K3PdHS2O6Cl2 (Cmc21): calculated and measured properties

Density: measured: 2.69 g/cm³ (orthorhombic, single crystal); 2.757 g/cm³ (orthorhombic, single crystal, X-ray density) | calculated: r2SCAN 2.74 g/cm³